Calculated properties

When SICl (P1) (on the lattice of SeICl) is calculated with r2SCAN+D3(BJ), the average nearest-neighbor distance is 2.306 Å and the average first-shell bond length around the S site is 2.227 Å.
We ran GGA-PBEsol on V4Cr2N3 (C2) (on the lattice of Nb2V4N3) and found that its average nearest-neighbor distance is 2.005 Å and its mean distance d_avg of the 3 nearest atoms from the Cr site is 2.036 Å.
We ran HSE06 on RbHS (R3m) (with the lattice vectors of CsHS) and found that its average nearest-neighbor distance is 1.972 Å and its mean distance d_avg of the 3 nearest atoms from the Rb site is 3.234 Å.
When Ca₄AsSbO (I4mm) ((100) plane strained biaxially by +1.6%, remaining dimensions unchanged) is calculated with HSE06, the average nearest-neighbor distance is 2.646 Å, the minimum distance from Sb to its nearest neighbors is 3.261 Å and the distance from Sb to its farthest first-shell neighbor is 3.362 Å.
We ran r²SCAN on Ti₃Ni₂Ga (P4/mmm) (with the lattice vectors of Sc₃Ni₂Ga) and found that its average nearest-neighbor distance is 2.742 Å and its average first-shell bond length around the Ti site is 2.935 Å.
We ran r²SCAN on rutile SnO2 (P42/mnm) (+3.6% uniaxial strain along [001], other dimensions held) and found that its average nearest-neighbor distance is 2.070 Å, its minimum distance from O to its nearest neighbors is 2.070 Å and its distance from O to its farthest first-shell neighbor is 2.110 Å.
When ordered Zn₀.₂₅Hg₀.₇₅S (Amm2) (with the lattice vectors of ZnHg₃Se₄) is calculated with r²SCAN, the average nearest-neighbor distance is 2.555 Å and the mean distance d_avg of the 4 nearest atoms from the S site is 2.628 Å.
We ran r²SCAN on InAl₂As₂Bi (Pm) (with the lattice vectors of InAl₂As₂Sb) and found that its average nearest-neighbor distance is 2.532 Å and its mean distance d_avg of the 4 nearest atoms from the Bi site is 2.744 Å.